Calculations on gas-phase C2H3Cl fragmentation yielding CHCl and CH2 (parent molecule: chloroethylene) with r2SCAN-D4//ωB97X-D3(BJ) (remark: not checked against measurements; a ground state's spin is unsure) yield a bond dissociation energy (BDE) at 0 K of 6.71 eV. With PBE0-D3(BJ)//ωB97X-D3(BJ), we obtain for gas-phase InF(OH) fragmentation yielding InF and OH (remark: not checked against measurements) a bond dissociation energy (BDE) at 0 K of 1.49 eV. Calculations on the gas-phase dissociation InMe(NHMe) → In(NHMe) + CH3 with ωB97M-V//ωB97X-D3(BJ) (remark: not checked against measurements) yield a bond dissociation energy (BDE) at 0 K of 0.85 eV. Calculations on the gas-phase dissociation TaF5(SMe2) → TaF4(SMe2) + F with B2GP-PLYP-D3(BJ)//ωB97X-D3(BJ) (remark: not checked against measurements) yield a bond dissociation energy (BDE) at 0 K of 6.26 eV.